Computed values

Crystal; Case; Theory; Remark; Result
elementary step OBO* + * → BO* + O* on Ru(0001); -; optB88-vdW//rev-vdW-DF2; not checked against measurements; ΔE_r (each adsorbed species calculated separately) 0.14 eV
amorphous Si3N4 with 4.3 NH2 and 4.3 NH per nm²; "reaction N-H* + Ru(PhEt)(Et-chd) → N-Ru(Et-chd)(PhEt·H)* (Ru(PhEt)(Et-chd) = (1-ethyl-1,4-cyclohexadiene)(ethylbenzene)ruthenium) at a full inhibitor layer of acetic acid (bound by AcOH + NH2* → C2H3O2* + NH3; 4.3 per nm²), less one molecule per cell,, 1.16 nm² cell"; optB88-vdW//r²SCAN+rVV10; "not checked against measurements; its edge-sharing tetrahedra may be unusually reactive; one patch of a glass that a learned potential made; the slab has a lower form"; E(adsorbed products) − E(separated reactants) 0.60 eV
elementary step CH₂CCCHCHC* + * → CHCCCHCHC* + H* on Ir(211); -; RPBE//rev-vdW-DF2; not checked against measurements; ΔE_r (each adsorbed species calculated separately) -0.36 eV
the reaction Al(iPr-amd)I* → Al(iPr-amd)* + I* on Al/Ni-terminated NiAl(110); iPr-amd: N,N'-diisopropylacetamidinate; rev-vdW-DF2; "this method puts whole depositions too far uphill; a bond is so stretched that an adsorbate may be little more than its pieces"; ΔE_r (each adsorbed species calculated separately) -0.07 eV
Langmuir–Hinshelwood step Al(CH₃CH(CH₂)CH₃)3* + Ta(CH₃)₃Cl₂* → Al(CH₃CH(CH₂)CH₃)3Cl* + Ta(CH₃)₃Cl* on the Al-terminated Al₃Ta(110) slab; -; RPBE//rev-vdW-DF2; "this method puts whole depositions too far uphill; an adsorbed state has a lower form, perhaps behind a barrier"; ΔE_r (each adsorbed species calculated separately) -1.37 eV
reaction Al(CH3CH(CH3)O)(N(CH3)2)2* → Al(CH3CH(CH3)O)(N(CH3)2)* + N(CH3)2* on Al-terminated Al3Ti(110); -; RPBE//rev-vdW-DF2; this method puts whole depositions too far uphill; ΔE_r (each adsorbed species calculated separately) -0.35 eV
Si(100)-(2×1) with H-Si-Si-H surface dimers (one H per dimer atom); reaction Si-H* + TiBr4 → Si-Br* + TiHBr3, surface cell area 1.18 nm²; r²SCAN+rVV10; not checked against measurements; "E(adsorbed products) − E(separated reactants) 0.56 eV; reaction energy including product desorption, relative to the separated reactants 1.01 eV; E_des of the gaseous product 0.45 eV"
C₂H₅(a) → CH₃(a) + CH₂(a), CoAl(110), Al/Co termination; -; optB88-vdW//rev-vdW-DF2; not checked against measurements; ΔE_r (each adsorbed species calculated separately) 0.13 eV
step from cyclo[C(CHCH₃)CHCHCHCH]* and O* (initial state) to cyclo[C(CHCH₂)CHCHCHCH]* and OH* (final state) on the Rh(211) facet; -; rev-vdW-DF2; not checked against measurements; ΔE_r (each adsorbed species calculated separately) -0.46 eV
the reaction NH2NH* → NH2N* + H* on Mo(321); -; rev-vdW-DF2; not checked against measurements; ΔE_r (each adsorbed species calculated separately) -0.66 eV
a-MoO₃ surface (4.1 OH nm⁻²) representing the native oxide of molybdenum; "reaction [C4H9O3P]H* + MoO2Cl2 → [C4H9O3P]MoO2Cl* + HCl at a full inhibitor layer of butylphosphonic acid (bound by BuPO3H2 + OH* → PC4H10O3* + H2O; 3.4 per nm²), surface cell area 1.46 nm²"; HSE06-D3(BJ)//r²SCAN+rVV10; "not checked against measurements; a chelated product may be lower; one patch of a glass that a learned potential made"; "E(adsorbed products) − E(separated reactants) -0.58 eV; reaction energy including product desorption, relative to the separated reactants -0.30 eV"
Si₀.₅Ge₀.₅(100)-(2×1) slab with every dimer atom bonded to a single F; etch step (*Ge)2(*SiF)GeF → the surface without it + GeF2(g) (GeF2 leaving, with its neighbour's F), 1.22 nm² supercell; r²SCAN+rVV10; "this method missed its lab check on desorption; for the first to leave a perfect terrace; one random arrangement of the alloy"; "overall reaction energy to the desorbed products 4.56 eV; desorption energy of the volatile product 0.85 eV"